{"formula": "gaseous ZnMe(OCH2CF3)⁺", "case": "doublet, cation of: methyl(2,2,2-trifluoroethoxo)zinc", "xc": "ωB97X-D3(BJ)", "central atom–ligand distance d(Zn–C) [Å]": 1.919, "d(Zn–O) [Å]": 2.037, "carbon–zinc–oxygen angle [°]": 169}
{"formula": "HfO2(-111) (monoclinic, fluorinated surface, 18.3 F/nm²)", "case": "ligand transfer F* + SiHCl(CH3)2 → Cl* + SiHF(CH3)2, which hands Cl to a top Hf atom (originally bonded to 5 F and 3 O), surface area of 1.31 nm² per cell", "xc": "transition-state theory on HSE06-D3(BJ)//r2SCAN+rVV10", "remark": "r2SCAN+rVV10 missed its lab check on barriers; a lower path may exist; the starting site has a lower form; the surface is metastable, as it has a lower form", "log10 of the reaction rate per free site (s⁻¹) from the gas at 1 Torr and 150 °C": -11.8, "log10 of the reaction rate per free site (s⁻¹) from the gas at 1 Torr and 250 °C": -9.5, "log10 of the reaction rate per free site (s⁻¹) from the gas at 1 Torr and 350 °C": -7.9, "log10 k_ads→TS (s⁻¹) at 150 °C, adsorbed state as reactant": -8.2, "log10 k_ads→TS (s⁻¹) at 250 °C, adsorbed state as reactant": -4.2, "log10 k_ads→TS (s⁻¹) at 350 °C, adsorbed state as reactant": -1.5}
{"formula": "IGZO", "sg": "No. 10", "case": "H-vacancy pair (H_i–V_In), chemically ordered cations, lowest-energy relaxed structure in each charge state", "xc": "hybrid DFT (HSE06)", "remark": "the supercell may bias an open shell's anisotropy; not checked against measurements", "change in charged-state formation energy at E_F = VBM, q = -1, hydrostatic ΔV/V = -1.5% [meV]": 16, "change in charged-state formation energy at E_F = VBM, q = -1, hydrostatic ΔV/V = +1.5% [meV]": -30, "formation energy at -2% (001) biaxial strain relative to the unstrained crystal, charge state -1, Fermi level at the valence band maximum [meV]": -91, "formation energy at +2% (001) biaxial strain relative to the unstrained crystal, charge state -1, Fermi level at the valence band maximum [meV]": -58, "change in defect formation energy at -1% strain under uniaxial stress along [100], charge state -1, Fermi level at the VBM [meV]": -33, "change in defect formation energy at +1% strain under uniaxial stress along [100], charge state -1, Fermi level at the VBM [meV]": 23}
{"formula": "Mo3Al", "sg": "No. 223", "case": "freestanding NW (wire axis ∥ [111], D = 0.6 nm), 16-atom Al4Mo12 repeat unit, axial transport at 300 K", "xc": "RPBE on rescaled r2SCAN geometries", "remark": "not checked against measurements; functionals differ widely on its moments; its moments gain little, and may vanish with more k-points", "ballistic conductance for a Fermi level shift of -0.2 eV [G₀]": 1.04, "ballistic conductance for a Fermi level shift of -0.1 eV [G₀]": 0.878, "ballistic conductance for a Fermi level shift of +0.1 eV [G₀]": 0.597, "ballistic conductance for a Fermi level shift of +0.2 eV [G₀]": 1.07}
{"formula": "clean (100) surface of germanium with p(2×2) ordering of buckled dimers", "case": "N atom (in N2, which has no bond to the surface; bonded to N; one of 2 alike) of reacted N2O (split into N2 (with no bond to the surface) and O (on Ge)), coverage = 0.78/nm2", "xc": "r2SCAN ΔSCF on r2SCAN+rVV10 geometries", "remark": "other products may be lower; less sure, as electrons probably drifted into a level that the hole pulls down; a charge-transfer final state, so the main line may lie higher", "N 1s core-electron binding energy (CEBE) from the adsorbate-free substrate's vacuum level on a scale anchored to one measured line [eV]": 405.62}
{"formula": "second intermediate in the aqueous cleavage of the B-F bond of [B(OH)3-F]⁻ by water (helped by HF)", "case": "3 further explicit waters, etchant at 1 mol/L, dissociative path; at this point: with the bond broken and nothing in its place", "xc": "ωB97M-V/SMD//B3LYP-D4", "IAO atomic charge at the B centre [e]": 0.96, "IAO partial charge of the leaving fluorine atom [e]": -0.59}
{"formula": "wurtzite aluminum nitride", "case": "Na interstitial (Na_i), in the lowest-energy configuration along its migration path", "xc": "DFT (r2SCAN)", "remark": "depends on the cell's size; not checked against measurements", "charge-state +1 relaxation volume, Fermi level pinned to the valence band edge [Å³]": 10.1, "relaxation volume ΔV_rel of the +1 charge state, Fermi energy at the conduction band edge [Å³]": 16.9}
{"formula": "rock-salt titanium mononitride", "xc": "TASK", "remark": "not checked against measurements", "ρ₀λ product (constant mean free path approximation) [×10⁻¹⁶ Ω m²]": 6.00}
{"formula": "anatase TiO2 with 3 Ga for Ti and 1 interstitial Ga in 12 formula units", "case": "lowest arrangement found, stress-free, space group P1, the ideal anatase cell's axes a ≤ b, single domain at 0 K and fixed strain", "xc": "DFT (PBEsol)", "remark": "the same calculation in r2SCAN+rVV10 missed its lab check", "average static permittivity ⟨ε_s⟩": 40.6, "zero-frequency relative permittivity along a": 57.0, "static permittivity in the b direction": 41.6, "total (ionic + electronic) dielectric constant in the c direction": 23.3}
{"formula": "c-boron nitride", "case": "C interstitial (C_i), q = +1, 1 unpaired spin", "xc": "hybrid DFT (HSE06)", "remark": "from a small supercell, whose images affect the defect strongly", "on-site spring constant k_min of carbon in the most compliant direction [eV/Å²]": 19.6, "intermediate principal value of the onsite force-constant tensor Φ_ii of the carbon atom [eV/Å²]": 41.4, "largest eigenvalue of the on-site force-constant matrix of C [eV/Å²]": 91.2}
{"formula": "loss of one O atom from adsorbed MoOF to the Mo(110) surface, leaving MoF* and O*", "xc": "r2SCAN+rVV10//rev-vdW-DF2", "remark": "the same calculation in rev-vdW-DF2 missed its lab check", "transition-state energy relative to the adsorbed reactant [eV]": 0.67}
{"formula": "the aqueous conversion of [Te(OH)3(H2O)2]⁺ (distorted square pyramidal, singlet) to [Te(OH)3(H2O)]⁺ (seesaw, singlet)", "case": "balanced by liquid water", "xc": "PBE0-D3(BJ)/SMD//B3LYP-D4 with no outer waters", "remark": "not checked against measurements", "ΔG°(25 °C) [kJ mol⁻¹]": -1.5}
{"formula": "pristine CoO(100) surface", "case": "reaction Co* + 2 HCOOH(g) → Co vacancy holding 2 H + Co(HCOO)2(g) at a top Co atom (originally bonded to 5 O), surface area of 1.42 nm² per cell", "xc": "r2SCAN+rVV10", "remark": "this method missed its lab check on which materials etch; a structure isn't fully relaxed", "ΔE_rxn per atom removed (overall reaction) [eV]": 0.46}
{"formula": "MoF(ads) + H(ads) → Mo(ads) + HF(ads) on Si-terminated Mo3Si(110)", "xc": "rev-vdW-DF2", "remark": "this method puts whole depositions too far uphill", "Δ_rE for separately adsorbed species [eV]": 1.50}
{"formula": "Cu3Al", "sg": "No. 59", "case": "interstitial Al (Al_i), open-site interstitial, not a dumbbell, lowest such configuration found, a < b", "xc": "RPBE + dilute-defect thermodynamics with r2SCAN vibrations", "remark": "not checked against measurements", "log10 of the equilibrium defect site fraction (per lattice site) at 400 °C, on-stoichiometry": -20.9, "base-10 logarithm of the equilibrium number of defects per lattice site at 400 °C in off-stoichiometric material with 0.2 at.% excess aluminum": -20.8, "base-10 logarithm of the equilibrium number of defects per lattice site at 400 °C in off-stoichiometric material with 0.2 at.% excess copper": -21.1}
{"formula": "gas-phase protolysis Pt(MeCp)(CH3)3 + HI → Pt(CH3)3I + MeCpH", "case": "MeCpH: 1-methylcyclopentadiene", "xc": "ωB97X-D3(BJ)", "S(products) − S(reactants) at 298 K and 1 bar [J/(mol K)]": 43.4, "zero-point energy correction to the reaction enthalpy [kJ mol⁻¹]": 10.4}
{"formula": "a-InGaZnO (In:Ga:Zn = 3:2:1)", "case": "O atom (neighbours In at 2.08 Å (which has 4 O), In at 2.10 Å (6 O), In at 2.11 Å (5 O), In at 2.23 Å (6 O); 2.82 Å from the defect) at an O vacancy (charge +2; the missing O was bonded to 4 In; nearest metals In at 2.4 Å, In at 2.6 Å, In at 2.6 Å, In at 2.7 Å and Ga at 3.8 Å)", "xc": "r2SCAN ΔSCF", "remark": "not checked against measurements; a learned potential made the glass; without the cell's charged background, about 0.2 eV higher per unit of positive charge", "O 1s core-level binding energy shift relative to the O average in the defect-free film [eV]": 0.01}
{"formula": "LaF3(0001)", "case": "ligand transfer F* + Hacac → acac* + HF, which hands acac to a top La atom (originally bonded to 9 F), 1.33 nm² cell", "xc": "HSE06-D3(BJ)//r2SCAN+rVV10", "remark": "not checked against measurements", "adsorption energy before reaction (negative if bound) [eV]": -1.28, "energy of reaction from isolated reactants to desorbed products, with the surface in its most stable structure found [eV]": -0.16}
{"formula": "HfF4(100) surface", "case": "reaction HfCl2* + F* + HCl(g) → HfCl3* + HF(g) at a top Hf atom (originally bonded to 6 F), surface area of 1.52 nm² per cell", "xc": "rev-vdW-DF2//r2SCAN+rVV10", "remark": "not checked against measurements; a state may be metastable", "energy change on ligand uptake [eV]": 0.59}
{"formula": "MoOBr2 on (110)-oriented tetragonal MoSi2 with a mixed Mo/Si terminating layer", "xc": "detailed balance with unit sticking on r2SCAN+rVV10//rev-vdW-DF2", "remark": "the same calculation in rev-vdW-DF2 missed its lab check on binding energies", "log10 of the desorption rate constant in s⁻¹ at 200 °C": -31.5, "log10 of the desorption rate constant in s⁻¹ at 300 °C": -22.6, "log10 of the desorption rate constant in s⁻¹ at 400 °C": -16.4}
{"formula": "hydrogenated amorphous silicon carbonitride (SiCN:H) with 39% H (modelled as Si36N22C28H54)", "case": "one HCl molecule, at one cell's bottleneck, in a ring of 13 Si, 10 C and 3 N atoms, centred 1.73 Å from the nearest atom of the undisturbed glass, closest contact H to H 1.98 Å", "xc": "PBE0-D3(BJ) on r2SCAN+rVV10 geometries", "remark": "not checked against measurements; the glass is a bond-switching model; for the intact gas, which may also react with the glass", "activation energy for permeation, from the gas phase to the top of the easiest path through the glass [eV]": 0.61, "migration energy E_m (deepest site to the peak of the lowest-barrier path across the glass) [eV]": 1.23}
{"formula": "c-Ge (Fd-3m) at a substitutional B doping level of 2.0×10²⁰ cm⁻³ (atomic fraction 0.463%)", "case": "periodic dopants in charge state q = 0, undoped lattice parameters from r2SCAN, w/o SOC, CB edge taken as E_c(L)", "xc": "TASK on r2SCAN geometries", "remark": "not checked against measurements", "E_V − E_F [eV]": 0.168, "conduction band minimum relative to the Fermi level [eV]": 0.941}
{"formula": "LuPtP", "sg": "No. 187", "case": "r2SCAN-relaxed structure", "xc": "DFT (r2SCAN)", "remark": "the lattice has imaginary phonons at 295 K in one or more functionals", "product of bulk resistivity and electron mean free path for current along a, with constant mean free path [×10⁻¹⁶ Ω m²]": 17.7, "ρ₀λ product along c (constant mean free path approximation) [×10⁻¹⁶ Ω m²]": 14.2, "ρλ (constant λ, from direction-averaged σ) [×10⁻¹⁶ Ω m²]": 16.4}
{"formula": "molybdenum incorporated at one aluminum lattice site in the surface plane of Al-terminated gamma-phase TiAl(110)", "case": "indexing convention: 4 atoms per unit cell", "xc": "r2SCAN+rVV10 on rescaled rev-vdW-DF2 geometries", "remark": "the same calculation in rev-vdW-DF2 missed its lab check on pure metals; the slab may have a lower magnetic state", "substitution energy E_sub (Mo on the Al site, elemental solid reference states) [eV]": 1.64, "E_segr from a like site at 5.5 Å depth to this site (negative if exothermic) [eV]": 0.79}